r2SCAN run on an extra Ca atom in amorphous Si4O5N2, charge +1, mean over cells' lowest sites (remark: this method missed its lab check; a learned potential made the glass) finished: shortest Ca–X distance (X = any atom) = 2.21 Å